According to r2SCAN on HSE06 geometries, a hafnium–oxygen divacancy (V$_{Hf}$–V$_{O}$) in hafnium zirconate [Pc, #7] (polar orthorhombic phase, Hf and Zr in alternate (001) planes, charge -1, spin 1/2, on the O site with 2 Hf and 1 Zr at a mean 2.11 Å, about C1 symmetry, nucleus: Zr with 7 O at 2.10 to 2.25 Å, 2.1 Å from the atom with the most spin) (remark: this charge is never the stable one) has a quadrupole coupling eQVzz/h of ⁹¹Zr of -28.6 MHz and a net spin on the atom (in its Voronoi cell) of -0.007 electrons.
According to HSE06 hybrid DFT, an oxygen divacancy (V$_{O}$–V$_{O}$) in monoclinic zirconium oxide (charge -1, spin 1/2, on the O site with 4 Zr at a mean 2.21 Å and the O site with 4 Zr at a mean 2.21 Å, about Ci symmetry, nucleus: Zr with 7 O at 2.03 to 2.29 Å, 3.93 Å from the atom with the most spin, mean of 2 alike) (remark: not checked against measurements) has a quadrupole coupling eQVzz/h of ⁹¹Zr of -24.7 MHz and a field-gradient asymmetry η of 0.07.
At the r2SCAN on HSE06 geometries level, the Zr–H complex (Zr$_{Si}$–H$_{i}$) in low quartz (silicon dioxide) (charge 0, spin 1/2, about C1 symmetry, nucleus: Zr with 4 O at 1.93 to 2.19 Å, part of the defect and with the most spin) (remark: not checked against measurements; this charge is never the stable one; the sign means little, as η is near 1) shows a quadrupole coupling eQVzz/h of ⁹¹Zr of 45.7 MHz.
At the r2SCAN on HSE06 geometries level, a Si-site vacancy (V$_{Si}$) in zirconium orthosilicate [I4$_{1}$/amd, #141] (charge -1, spin 1/2, about C1 symmetry, nucleus: Zr with 8 O at 2.10 to 2.28 Å, 3.1 Å from the atom with the most spin) (remark: the state is in doubt) shows a quadrupole coupling eQVzz/h of ⁹¹Zr of -14.3 MHz and a net spin on the atom (in its Voronoi cell) of 0.004 electrons.